Computed values

[r²SCAN] silica(1 1 0) surface [C2221], 12.9 Å thick layer (remark: doubtful: it includes the strain energy of another functional's geometry): surface energy = 1.92 J/m² [observed: SiO2 (phase not stated): mean surface energy 0.287 J/m² (surface free energy in vacuo)]
[TPSS] In3Ru(0 0 1) surface [P42/mnm], 10.8 Å thick layer (remark: doubtful: it includes the strain energy of another functional's geometry): surface energy = 1.40 J/m²
[EAM (force field)] W2Ti(0 1 0) surface [Cmmm], 20.2 Å thick layer: surface energy = 1.84 J/m²
[revPBE+D3(BJ)] barium monosilicide(1 0 0) surface [Cmcm], 9.9 Å thick layer (remark: doubtful: it includes the strain energy of another functional's geometry): surface energy = 1.04 J/m²
[MACE-MPA-0 (machine-learned potential)] 2H-barium manganite(11-20) surface [P63/mmc], 8.6 Å thick layer (remark: not the ground state): surface energy = 0.86 J/m²
[SCAN] cotunnite-type calcium hydride(0 1 0) surface [Pnma], 3.5 Å thick layer (remark: doubtful: it includes the strain energy of another functional's geometry): surface energy = 0.65 J/m²
[GGA-PBE] SnGeO4 [I41md], (110) surface, 9.2 Å film (remark: doubtful: it includes the strain energy of another functional's geometry): surface energy = 0.78 J/m²
[GGA-PBEsol] 4H-zinc selenide(10-10) surface [P63mc], 10.3 Å thick layer: surface energy = 0.48 J/m² [observed: ZnSe (F-43m): surface energy 0.6 J/m² ((110) face, fracture energy, fracture experiments)]
[MACE-MPA-0 (machine-learned potential)] rutile chromium dioxide(1 0 0) surface, 8.8 Å thick layer: surface energy = 0.87 J/m²
[PET-OMAD-S+D3(BJ) (machine-learned potential)] β-silicon nitride(0001) surface, 7.3 Å thick layer: surface energy = 3.21 J/m² [observed: Si3N4 (phase not stated): mean surface energy 1.8 J/m² (clean powder)]
[GGA-PBE] Al2CuNi(1 1 0) surface [P4/mmm], 4.1 Å thick layer (remark: doubtful: it includes the strain energy of another functional's geometry): surface energy = 1.26 J/m²
[PBE+D3(BJ)] CuSn4AuBi4 [C2], (100) surface, 9.9 Å film (remark: doubtful: it includes the strain energy of another functional's geometry): surface energy = 0.63 J/m²